Calculated properties

When a Zn atom (bonded to 4 O; 3.79 Å from the defect) at an O vacancy holding one H (charge +1; as H on metal; the missing O was bonded to 1 In, 2 Ga and 1 Zn; nearest metals Ga at 2.0 Å, Ga at 2.0 Å, Zn at 2.1 Å, In at 2.4 Å and Zn at 3.7 Å) in reduced-density amorphous InGaZnO4 (ρ = 5.24 g cm⁻³) is calculated with r2SCAN meta-GGA (remark: such values missed their lab check; a learned potential made the glass; the structure isn't a minimum in HSE06), the ⁶⁷Zn quadrupole coupling constant (C_Q) is 27.2 MHz and the η (EFG) is 0.33.